DFT results

According to r2SCAN+rVV10, the etch step CH2F2(g) → CH2F (on 1 Ni and 1 O) + F (on 1 Ni) (CH2F2 breaking its C-F bond) on bare NiO(100) (1.38 nm² cell) (remark: no Hubbard U) has a Bader charge of the reacting Ni atom at the transition state of 1.34 e, a Bader charge of the reacting O atom at the transition state of -1.14 e, a Bader charge of the reacting C atom at the transition state of 0.85 e and a Bader charge of the reacting F atom at the transition state of -0.66 e.